Simulation summary

SrCa2As2 (P-3m1), -1.2% biaxial strain in the (0001) plane | r2SCAN+D3(BJ)-ATM | calculated energy band gap 1.96 eV
LaYSc2Sb2 (Imma) | rSCAN | calculated energy band gap 0.00 eV
Cs2KRbAg2P2 (Pm) | r2SCAN | calculated energy band gap 1.34 eV
CaHfN2 (P4/nmm) | r2SCAN+SOC | calculated energy band gap 2.16 eV